Formula	Case	Functional	d_min(Ta-Ru) [Å]	Bader charge qB of the Ta impurity [e]	Grain boundary expansion relative to the clean boundary, measured along the boundary normal [Å]
Ta at the (10-11)[1-210] symmetric tilt grain boundary in hcp Ru	substituting for Ru, 2.53 solute atoms per nm²	r²SCAN	2.64	1.41	0.05